Calculated properties

At the PBEsol level, MgZn4SeTe4 in Imm2 (+1.2% uniaxial strain along [001]) shows a calculated minimum direct band gap of 1.209 eV.

According to PBEsol, Cd4Pb2Se3STe2 in C2 has a calculated minimum direct band gap of 1.099 eV.

According to HSE06, cristobalite-type BAsO4 in I-4 (biaxial ε∥ = +2.4%, (110) plane) has a calculated minimum direct band gap of 7.071 eV, a total energy per atom referenced to zero strain of 5.048 meV/atom and a mean in-plane stress σ∥ (positive = tensile) of 3.221 GPa.

According to HSE06, Al2CO in R-3m (at 3 GPa) has a calculated minimum direct band gap of 1.825 eV.

According to DD-r2SCANH, BaCa2PAs in P4mm (cell parameters taken from BaCa2PSb) has a calculated minimum direct band gap of 2.708 eV.

At the HISS level, BeCdSeTe in Pmm2 (+1% biaxial strain in the (100) plane) shows a calculated minimum direct band gap of 2.043 eV, a total energy per atom referenced to zero strain of 1.875 meV/atom and a mean in-plane stress σ∥ (positive = tensile) of 1.179 GPa.

According to M08-HX, In2SnCl2Br2 in C2/m has a calculated minimum direct band gap of 4.147 eV.

According to LDA, ordered Mg0.5Cd0.5Se in P-4m2 (cell parameters taken from MgCdS2) has a calculated minimum direct band gap of 1.650 eV.

At the GLLB-SC level, InAl2N3 in I-4m2 (at 20 GPa) shows a calculated minimum direct band gap of 3.663 eV.

At the HSE06 level, ordered Si0.5Ge0.5 in P-6m2 (biaxial ε∥ = +0.5%, (0001) plane) shows a calculated minimum direct band gap of 1.071 eV, a total energy per atom referenced to zero strain of 0.644 meV/atom and a mean in-plane stress σ∥ (positive = tensile) of 1.083 GPa.

According to PBEsol0, Ga3Al2PAs4 in R3m (uniaxial strain ε = -2.4% along [11-20]) has a calculated minimum direct band gap of 2.619 eV, a total energy per atom referenced to zero strain of 5.252 meV/atom and a uniaxial normal stress (compression negative) of -3.248 GPa.

At the HISS level, γ-Mg2GeO4 (uniaxial strain ε = -1.5% along [001]) shows a calculated minimum direct band gap of 6.657 eV, a total energy per atom referenced to zero strain of 1.696 meV/atom and a uniaxial normal stress (compression negative) of -3.650 GPa. When Mg2GeO4 (spinel, Fd-3m) is measured, the optical gap is 5.1 eV (film, spectroscopic ellipsometry).